Computed values

Compound & Symmetry & System & Theory & Remark & Result \\
\hline
Sc2AlSi2 & P4/mbm & - & rSCAN & doubtful: it includes the strain energy of another functional's geometry & formation energy -0.78 eV per atom \\
Hf3TiSe8 & P-3m1 & - & HSE06+D3(BJ) & doubtful: it includes the strain energy of another functional's geometry & energy of mixing from HfSe2 and TiSe2 in the P-3m1 structure 12.72 meV/atom \\
InIr2O6 & P-31m & - & DFT-PBEsol & doubtful; without LO-TO splitting & highest zone-center phonon frequency 623 cm⁻¹ \\
C2Ta3 (11-20) surface & R-3m & thickness t = 10.9 Å & DFT-PBEsol & - & surface energy 3.77 J/m² \\
C2Hf3N3Ti2 (010) surface & Imm2 & thickness t = 4.5 Å & DFT-r2SCAN & doubtful & density of states within about 0.2 eV of the Fermi level 0.321 states/eV per atom \\
Co3Zn & P4/mmm & - & DFT-r2SCAN & - & volume 11.4 Å³ per atom \\
Cu3S2Tl & C2/m & - & DFT-PBEsol & - & volume 17.2 Å³ per atom \\
TaRu2Ge & I4/mmm & (100) surface, 8.3 Å film & DFT-PBEsol & - & work function 4.58 eV \\
La2RuPd & Fm-3m & neutral Ru-on-La antisite, 32-atom cell & DFT-r2SCAN & - & mean outward shift of the defect site's first shell of neighbours -0.409 Å; largest shift of a host atom 0.601 Å \\
AsMnNi14 & P4/mmm & neutral O_i, relative to the pure elements, supercell of 32 atoms & BEEF-vdW & doubtful: it includes the strain energy of another functional's geometry & formation energy 1.20 eV \\
Cu4Hf2Si4Ti & C2/m & neutral Ti_Cu, relative to the pure elements, supercell of 33 atoms & TM & doubtful: it includes the strain energy of another functional's geometry & formation energy 0.64 eV \\
cubic CdO2 & - & - & BLYP+D3(BJ) & - & calculated widest gap near the Fermi level 1.453 eV; calculated gap between filled and empty levels 1.453 eV \\
As2NbSi2Ti & P4mm & vanadium replacing titanium, on 1 of 4 sublattice sites & OFR2 & doubtful: it includes the strain energy of another functional's geometry & substitution energy 0.73 eV \\
N2Ti2WZr & Amm2 & - & DFT-PBEsol & - & formation energy -1.16 eV per atom \\
Ca3Mg6SbP2As3 & P31m & - & DFT-PBEsol & - & energy of mixing from CaMg2PAs and CaMg2SbAs in the P3m1 structure 4.778 meV/atom; hole mass (harmonic mean over directions) 0.259 m_e \\
Al3As3Ga3PSb2 & Cm & - & DFT-PBEsol & - & bulk modulus 66 GPa \\
RhPt2Cu8 & C2/m & (001) surface, 11.1 Å film & r2SCAN+rVV10 & - & work function 4.71 eV \\
Te6Zr5 & P-3m1 & Hf_Zr (site 4 of 4), on 1 of 15 sublattice sites & PET-OMat-S (machine-learned potential) & - & substitution energy 0.45 eV \\
D022 Pd3Ta & - & Sn_Pd (site 2 of 2), on 1 of 27 sublattice sites & DFT-HSE06 & - & substitution energy 1.20 eV \\
InPSr & P3m1 & Zn_In, on 1 of 9 sublattice sites & rVV10 & doubtful: it includes the strain energy of another functional's geometry & substitution energy 0.46 eV \\
AlInScY & P4mm & Hg_In, on 1 of 8 sublattice sites & DFT-r2SCAN & - & substitution energy 0.00 eV \\
Co6TaTi5 & - & (010) slab, thickness ≈ 12 Å, indexed as {110} in the underlying cubic cell, Ni substituted for the outermost Co & DFT-r2SCAN & doubtful & largest spin moment on one atom 1.369 μB \\
Ni31Si12 & P321 & neutral Ni vacancy (site 2 of 8), 43-atom cell & LAK & - & density of states within about 0.4 eV of the Fermi level 0.653 states/eV per atom \\
GaGePt & F-43m & neutral Ge_Ga, relative to the pure elements, supercell of 24 atoms & r2SCAN+D3(BJ)-ATM+SOC & - & formation energy 0.43 eV \\
Al2PSb (110) surface & I-42d & thickness t = 8.2 Å & HSE12 & - & calculated smallest direct gap 2.044 eV \\
Cu2STe (110) surface & I-42d & thickness t = 3.9 Å & DFT-PBEsol & - & work function 5.41 eV \\
InSbTe3 & Pnma & isolated sheet, 2-layer-thick film & rVV10 & - & ionization potential 5.13 eV \\
Al2AsBP2 (100) surface & I-4m2 & thickness t = 7.3 Å & DFT-HSE06 & - & electron affinity 4.56 eV \\
Cd2SSe & I-42d & - & DFT-HSE06 & - & volume 27.2 Å³ per atom \\
Pd20Te7 & R-3 & Cl substituting for Te (12-fold site), 1 in 14 & rMS-RPBEl & doubtful: it includes the strain energy of another functional's geometry & substitution energy 2.48 eV \\
BaNb2O6 (110) surface & C2/m & thickness t = 10.8 Å & DFT-HSE06 & - & mean distance to the nearest neighbour 1.931 Å; distance between the film's outermost nuclei 9.726 Å; shortest distance between two atoms 1.769 Å \\
Ge5Si2C9 & P1 & Sn substituting for Ge (site 2 of 5), 1 in 15 & r2SCAN+SOC & - & density of states within about 0.4 eV of the Fermi level 0.146 states/eV per atom \\